orthorhombic V2WSi6 (#21), uniaxially strained by -2% along [001] by r²SCAN+SOC (remark: doubtful) → energy relative to the unstrained cell 7.018 meV/atom
B2 PdAl (#221), uniaxially strained by -0.5% along [111] by EAM (force field) → energy relative to the unstrained cell 0.139 meV/atom, uniaxial stress, positive in tension -0.557 GPa